Calculated properties

Crystal & Space group & Case & expt. & Method & Remark & Result \\
\hline
rhombohedral ordered In$_{0.5}$Ga$_{0.5}$As$_{0.5}$Sb$_{0.5}$ & #160 & - & - & r2SCAN+D3(BJ) & - & cell volume per atom 28.5 Å^3/atom \\
InGaZnO4 & R3m & - & InGaZnO4 (amorphous): electron mobility = 10 cm²/(V s) (Hall mobility, low-quality film (low laser fluence), annealed at 400 C), electron mobility = 15 cm²/(V s) (Hall mobility, high-quality film, as deposited, 3-5e19 carriers per cm3), electron mobility = 20.8 cm²/(V s) (7.7e+19 carriers per cm³, 298 K, Hall mobility, n-type, nominal target composition, film Zn content differs, van der Pauw) & PBEsol on HSE06 bands with spin–orbit coupling & - & isotropic average of the electron mobility at T = 300 K 328.7 cm² V⁻¹ s⁻¹; electron mobility in the ab plane at 300 K 347.4 cm² V⁻¹ s⁻¹; electron mobility parallel to c at 300 K 291.5 cm² V⁻¹ s⁻¹; average electron mobility μ$_{e}$ parallel to the strain plane at 300 K 319.4 cm² V⁻¹ s⁻¹; 300 K electron mobility, perpendicular to the plane of strain 347.4 cm² V⁻¹ s⁻¹ \\
orthorhombic Nb$_{5}$Mo & #65 & - & - & HSE & - & E$_{f}$ -0.04 eV/atom \\
monoclinic PbSn$_{4}$S$_{5}$ & #12 & - & - & PET-MAD-S 1.6 (machine-learned potential) & - & Hill shear modulus 27.51 GPa; VRH-averaged elastic modulus E 70.68 GPa; Poisson's ratio from the Hill-averaged bulk and shear moduli 0.285; polycrystalline P-wave velocity 4.055 km s⁻¹; isotropic aggregate V$_{S}$ 2.225 km s⁻¹; Debye temperature from elastic constants 252.0 K \\
trigonal ZrPtSSe$_{3}$ & #156 & (0001) in-plane biaxial strain of +2.25%, no out-of-plane cell relaxation & - & r2SCAN+D3(BJ) & without LO-TO splitting & highest Γ-point phonon frequency 304 cm⁻¹ \\
Mg2PbGeN4 & Pmn21 & - & - & DFT-LDA & - & electron effective mass m* 0.14 mₑ \\
tetragonal SrCa$_{2}$LaNi & #123 & - & - & CHGNet 0.3.0 (machine-learned potential) & - & cell volume per atom 36.8 Å^3/atom \\
monoclinic ordered Hf$_{0.25}$Zr$_{0.75}$S$_{0.5}$SeTe$_{0.5}$ & #8 & - & - & DFT-LDA & doubtful: it includes the strain energy of another functional's geometry & ΔH$_{mix}$ relative to Zr$_{2}$SSe$_{2}$Te (Pm) and Hf$_{2}$SSe$_{2}$Te (Pm) 1.429 meV/atom \\
tetragonal ordered Ca$_{0.25}$Sr$_{0.75}$S & #123 & biaxial ε$_{∥}$ = -1.5%, (100) plane & - & r2SCAN+D3(BJ)-ATM & - & static dielectric constant κ 10.7 \\
orthorhombic Mg$_{2}$La$_{3}$Sn & #65 & - & - & PET-OMat-S (machine-learned potential) & - & Hill shear modulus 16.86 GPa; VRH-averaged elastic modulus E 44.21 GPa; Poisson's ratio from the Hill-averaged bulk and shear moduli 0.311; polycrystalline P-wave velocity 3.429 km s⁻¹; isotropic aggregate V$_{S}$ 1.796 km s⁻¹; Debye temperature from elastic constants 190.5 K \\
orthorhombic V$_{4}$NiGa & #65 & at the lattice parameters of V$_{4}$AuGa & - & r²SCAN & - & electronic DOS in a window of about ±0.2 eV centered on the Fermi energy 1.580 states/eV per atom; directionally averaged bare plasma frequency 3.243 eV; direction-averaged ρλ 9.614 10⁻¹⁶ Ω m² \\
InO & I4/mmm & - & - & PBEsol on HSE06 bands with spin–orbit coupling & - & isotropic average of the electron mobility at T = 300 K 719.4 cm² V⁻¹ s⁻¹; electron mobility in the ab plane at 300 K 489.2 cm² V⁻¹ s⁻¹; electron mobility parallel to c at 300 K 1180 cm² V⁻¹ s⁻¹; orientation-averaged mobility of holes at 300 K 82.52 cm² V⁻¹ s⁻¹; basal-plane μ$_{p}$ at 300 K 8.347 cm² V⁻¹ s⁻¹; c-axis hole mobility at 300 K 230.9 cm² V⁻¹ s⁻¹ \\
monoclinic AsBi$_{5}$ & #8 & - & - & DFT-LDA & - & electronic DOS in a window of about ±0.4 eV centered on the Fermi energy 0.283 states/eV per atom \\
monoclinic Ag$_{10}$InSn & #12 & (001) in-plane biaxial strain of +3%, no out-of-plane cell relaxation & - & r2SCAN+SOC & - & electronic DOS in a window of about ±0.4 eV centered on the Fermi energy 0.269 states/eV per atom \\
monoclinic Pb$_{2}$CdS$_{2}$Se & #8 & biaxial ε$_{∥}$ = +2%, (001) plane & - & SevenNet-l3i5 (machine-learned potential) & - & cell volume per atom 27.8 Å^3/atom \\
hexagonal InCu & #194 & - & - & r²SCAN & - & calculated bandgap 0.00 eV \\
V5Mo & P-3m1 & +1.2% biaxial strain in the (0001) plane & - & GGA-PBEsol & - & lowest q = 0 optical phonon frequency ν$_{opt}$ (minus sign if imaginary) 174.3 cm⁻¹ \\
orthorhombic KLi$_{2}$Bi & #59 & - & - & rVV10 & - & E$_{f}$ -0.51 eV/atom \\
rhombohedral Cd$_{2}$Zn$_{5}$Te$_{7}$ & #160 & - & - & r²SCAN & - & a-axis lattice constant 4.403 Å; unit-cell edge length c 76.05 Å; theoretical density 5.638 g/cc; mean NN distance 2.670 Å \\
orthorhombic PbCdSn$_{2}$Te$_{4}$ & #47 & - & - & r²SCAN & - & cell volume per atom 31.8 Å^3/atom \\
hexagonal LuC$_{8}$ & #191 & at the lattice parameters of LaC$_{8}$ & - & r2SCAN+rVV10 & - & electronic DOS in a window of about ±0.2 eV centered on the Fermi energy 0.243 states/eV per atom \\
tetragonal AgAu$_{2}$In & #123 & - & - & PET-OMAD-S (machine-learned potential) & doubtful: it relaxed to a cell whose proportions differ from the given one's by over 8% & Hill shear modulus 16.03 GPa; VRH-averaged elastic modulus E 45.94 GPa; elastic modulus C$_{11}$ 131.0 GPa; elastic modulus C$_{12}$ 97.68 GPa; elastic modulus C$_{13}$ 109.1 GPa; elastic modulus C$_{33}$ 132.3 GPa \\
rhombohedral BaPbF$_{6}$ & #166 & - & - & r²SCAN & - & static dielectric constant κ 9.7 \\
rhombohedral Ba$_{2}$LaBiO$_{6}$ & #148 & - & - & HSE06+BSE & doubtful & binding energy of the first direct exciton 0.747 eV; BSE refractive index at 589 nm 2.207 \\